At the HSE level, the (001) facet of Ti7Mn2 intermetallic in C2/m (17.9 Å thick film) shows a work function of 3.65 eV.
At the GGA-PBEsol level, the (010) facet of NbRhNi intermetallic in Amm2 (7.2 Å thick film) shows a calculated band gap of 0.00 eV.
According to MACE-MPA-0 (machine-learned potential), HfAg8 intermetallic in I4/mmm has an elastic constant C44 of 44.77 GPa, a highest zone-centre vibration of the computed cell of 137.9 cm⁻¹, a Poisson's ratio (Hill average) of 0.365, a longitudinal speed of sound in a polycrystal of 3.450 km/s, a transverse speed of sound in a polycrystal of 1.588 km/s and an elastic Debye temperature of 202.2 K.
According to PET-OMat-S (machine-learned potential), Zr-site Hf (HfZr) (site 1 of 3) in zirconium titanium nitride Zr5TiN6 in C2/m (1 out of 15) has a substitution energy of -0.06 eV.